r²SCAN on r²SCAN+rVV10 geometries gives a C atom (bonded to 3 H and C; 2.4 Å above the adsorbate-free surface's top heavy atom) of intact adsorbed acetylacetone (enol) on hydroxylated α-Al2O3(0001), with 5.1 terminal OH and 5.1 bridging OH per nm² (coverage 0.73 per nm²) (remark: a bond of the surface opens) a ground-state partial charge on C from Bader analysis of 0.00 e, a Bader atomic charge q(C) in the core-hole final state, hole charge counted of -1.11 e and a Bader electron gain ΔN of the adsorbate in response to core ionization (overestimates the transferred charge) of 0.09.
r2SCAN predicts that Mg substituting for Ge in alpha-quartz GeO2 (total magnetic moment 4 μB for q = +2 and 3 μB for q = +1, metastable configuration at q = +1) (remark: it has rearranged away from the named sites; the same atoms are lower as another defect; the spin is unsure; one charge would lose its carrier to a band; from an extrapolated curve; such values missed their lab check) has an energy released on relaxing charge state +2 from the equilibrium geometry of charge state +1 to its own of 0.58 eV.
r²SCAN+rVV10 gives sphalerite-type ZnO with Hf occupying 4.17% of the cation sublattice and compensating vacancies occupying 4.17% of it (fully relaxed, single Zn44Hf2O48 SQS) a mean net Bader charge of Hf of 2.62 e, a mean net Bader charge of Zn of 1.28 e and a mean net Bader charge of O of -1.28 e.
PBE0-D3(BJ)/SMD//B3LYP-D4 with no outer waters predicts that the aqueous conversion of [Mg(C4H5O6)(H2O)5]⁺ (octahedral, singlet, ligand bound by 1 carboxyl O, protonated at alcohol O ×2 and carboxyl O) to [Mg(C4H5O6)(H2O)3]⁺ (octahedral, singlet, ligand bound by 1 alcohol OH and 2 carboxyl O, protonated at alcohol O, carboxyl O and coordinated alcohol O) (balanced by liquid water; ligand, in any protonation state: L-tartrate) (remark: not checked against measurements) has a standard Gibbs energy change (ΔG°, 25 °C) of 1.2 kJ mol⁻¹.
r²SCAN+rVV10//rev-vdW-DF2 predicts that the reaction Rh(Me-amd)(CO)2* → Rh(CO)2* + Me-amd* on Rh(111) precovered with 10.2 H per nm² (1.57 nm² cell, Me-amd: N,N'-dimethylacetamidinate) (remark: the same calculation in rev-vdW-DF2 missed its lab check on clean surfaces' barriers; a ligand is bound by another atom than usual; the barrier may be far too high, as the path may not begin at the reactant's lowest pose; DFT didn't follow the whole path; the slab's lower magnetic state isn't used) has an intrinsic activation energy of the surface step, from the adsorbed reactant of 0.34 eV.
harmonic transition-state theory on r²SCAN+rVV10//rev-vdW-DF2 gives the reaction NiCl* → Ni* + Cl* on Ni-terminated δ-Ni2Si(100) (axes b < a < c) precovered with 15.3 Si per nm² (1.05 nm² surface supercell) (remark: the same calculation in rev-vdW-DF2 missed its lab check on clean surfaces' barriers; a bond is so stretched that an adsorbate may be little more than its pieces; the barrier may be far too high, as the path may not begin at the reactant's lowest pose) a log10 k_fwd (s⁻¹) at 200 °C of 5.1, a log10 k_fwd (s⁻¹) at 300 °C of 6.4 and a log10 k_fwd (s⁻¹) at 400 °C of 7.3.
r²SCAN molecular dynamics predicts that one impact of a neutral 50 eV Ar atom on bare Mo(110) (incident at 55° from the normal, on a line that passes 1.28 Å from Mo at the top and 1.59 Å from Mo at the top, slab at 0 K, depths below the host's highest atom, negative above it) (remark: one trajectory, not a mean) has a potential energy gained by the system at time 104.7 fs of 5.79 eV and a potential energy gained by the system at time 146.3 fs of 4.47 eV.
ωB97M-V/C-PCM//B3LYP-D4 predicts that the aqueous cleavage of the Si-O bond of Si(NH2)(OH)2-OSiH3 (a cluster model of silicon oxynitride) by water (helped by H3PO4) (3 further explicit waters, etchant at 1 mol/L, associative path) (remark: this method missed its lab check; no saddle was found, so a constrained structure stands in for it) has a Gibbs free energy change from the isolated reactants to the third transition state (coupled Si-O cleavage and H transfer) at 25 °C of 43.9 kJ mol⁻¹.
PBEsol ΔSCF on r²SCAN+rVV10 geometries predicts that an O atom (bonded to C) of intact adsorbed CoCp(CO)2 on bare anatase TiO2(101) (coverage 0.86 per nm²) (remark: not checked against measurements) has a core-level O 1s binding-energy shift (relative to O bonded to C in gaseous CoCp(CO)2) of -0.21 eV.
r²SCAN+rVV10 predicts that the antipolar Pbca phase of Hf0.25Zr0.75O2 with Mg substituted on 6.25% of the cation sites and 3.12% of the O sites vacant for charge compensation (fully relaxed, single Zr23Hf7Mg2O62 SQS) (remark: not checked against measurements) has a smallest of the three pseudocubic lattice parameters of 5.027 angstrom, an intermediate axis length of the pseudocubic unit cell of 5.100 angstrom and a max(apc, bpc, cpc) of 5.210 angstrom.
r²SCAN on r²SCAN+rVV10 geometries gives one triplet O2 molecule in MgAl2O4 (amorphous) (closest guest–host pair O···Al at 2.02 Å, in one cell's bottleneck centred 1.05 Å from the nearest atom of the glass without the guest) (remark: not checked against measurements; a learned potential made the glass; bonds of the glass change; the search can miss sites where the gas takes an electron or reacts; for the intact gas, which may also react with the glass; what the saddle joins is unconfirmed; the gas is partly an ion, which semilocal DFT favours; some of the gas's spin passes to the glass; another electronic state may be lower; a lower path may be missing; the top is approximate, as no saddle converged) an activation energy for permeation, from the gas phase to the top of the easiest path through the glass of 3.74 eV and a diffusion activation energy ED (maximum along the most favourable pathway through the glass, measured from the most stable site) of 2.09 eV.
HSE06 predicts that vanadium substituting for Si neighboring P substituting for Si in 4H-CSi (#186) (4H polytype, charge +1, spin 1/2, on the quasi-cubic site of Si and the quasi-cubic site of Si, about C1 symmetry, nucleus: Si with 4 C at 1.88 to 1.89 Å, 3.06 Å from the atom with the most spin) (remark: the isotropic part lacks core polarization) has a Fermi-contact hyperfine coupling a for silicon-29 of -30.6 MHz and an anisotropic part b of the silicon-29 hyperfine interaction (where A∥ = a + 2b) of -1.93 MHz.
r2SCAN gives an Al–Al defect pair (Al_Y–Al_Y) in cubic O3Y2 (#206) (charge 0, on the Y site with 6 O at 2.25 to 2.33 Å and the Y site with 6 O at 2.28 Å, atom: Al with 4 O at 1.82 to 1.89 Å, part of the defect) a ground-state q_Bader(Al) of 2.48 e.
r²SCAN with semicore states gives an In atom (bonded to 6 O at 2.08 to 2.35 Å) in amorphous 3:1:1 indium-gallium-zinc oxide (quenched, defect-free, sample ID 7) (remark: such values missed their lab check, which had only other elements; a learned potential made the glass) a ¹¹⁵In quadrupolar coupling constant C_Q of 166 MHz.
HSE06 gives a Mn–Be defect pair (Mn_Ga–Be_Ga) in α-GaN (ground-state configuration in each charge state) (remark: not checked against measurements) an E(0/+) - E_VBM of 0.98 eV, a pressure coefficient of ε(+1/0) − EV of -3 meV/GPa and a pressure coefficient of the energy separation from the (+1/0) level up to the CBM of 41 meV/GPa.
r2SCAN predicts that a Zn atom (neighbours O at 1.95, 2.02 and 2.15 Å; H at 1.63 Å; nearest metal Zn at 3.09 Å; 1.63 Å from the defect) at two interstitial H from a split H2 (charge 0; as one H on metal and a hydroxyl; the metals nearest to either H are Zn at 1.6 Å, Zn at 1.7 Å, Zn at 2.5 Å, Zn at 2.5 Å and In at 2.7 Å) in non-crystalline In-Zn oxide of metal composition In:Zn = 1:3 (remark: such values missed their lab check; a learned potential made the glass; includes a lasting rearrangement of the glass) has a ⁶⁷Zn quadrupole coupling constant (C_Q) of 34.0 MHz and an electric field gradient asymmetry parameter of 0.36.